Computed values

Within r2SCAN+rVV10, O3 on unpassivated NiAl(110) (non-dissociative adsorption, θ = 1.08 nm⁻²) (remark: a lower site may have been missed; at best metastable, as a reacted form is lower in r2SCAN+rVV10) is found to have a slab deformation energy of 0.32 eV, a deformation energy of the adsorbate of 1.67 eV, an adsorbate-surface interaction energy relative to the deformed fragments of -6.23 eV, a nonlocal dispersion contribution to the adsorption energy of -0.22 eV, a zero-point vibrational energy difference upon adsorption of 0.02 eV and a highest harmonic wavenumber of the adsorbate of 758 cm-1.
Within r2SCAN+rVV10, HexSH adsorbed on Si(100)-(2×1), with one Cl on each dimer atom (coverage 0.85 per nm², intact) is found to have a slab deformation energy of 0.00 eV, a deformation energy of the adsorbate of 0.01 eV, an adsorbate-surface interaction energy relative to the deformed fragments of -0.42 eV and a nonlocal dispersion contribution to the adsorption energy of -0.33 eV.